According to r2SCAN with HSE06 band edges, Li incorporated on the Sr sublattice in Sr₃O(CO₄) (space group I4/mcm) (8h site at (0.18, 0.68, 0)) has a charge-state transition level (1+/1-) referenced to the VBM of 1.13 eV and a charge-state transition level (1+/1-) under the CBM of 5.45 eV.
At the r2SCAN+rVV10 level, a (001) slab of SrSnP (strontium tin phosphide) (space group P4/nmm) (SrP termination above Sn) shows an outward relaxation of surface P atoms relative to the slab center of 0.06 Å and an outward relaxation of surface Sr atoms relative to the slab center of -0.11 Å.
At the r²SCAN level, MnCoAs (manganese cobalt arsenide) (space group Pnma) shows a volume per atom of 13.3 Å^3/atom.
According to r2SCAN+rVV10, the (100) surface of monoclinic MnSb2S4 (space group C2/m) (ending in Sb over 2 S, from the bulk band edges) has an IP of 4.29 eV.